First-principles data

RPBE//rev-vdW-DF2 gives the reaction Ru(cymene)(chd)* → Ru(cymene)* + chd* on Ru(0001) (chd: 1,3-cyclohexadiene, cymene: p-cymene) (remark: the path may rise further; only an estimate, as no saddle converged) a transition-state level on the energy profile, with the gas-phase reactant as zero of 1.79 eV.
optB88-vdW//rev-vdW-DF2 predicts that MoO2Cl2(ads) → MoOCl2(ads) + O(ads) on Mo(110) at a H precoverage of 5.3 nm⁻² (surface cell area 1.12 nm²) (remark: the same calculation in rev-vdW-DF2 missed its lab check on clean surfaces' barriers) has a transition-state level on the energy profile, with the gas-phase reactant as zero of -4.59 eV and a TS energy shift, covered minus clean surface, gas-referenced of 0.12 eV.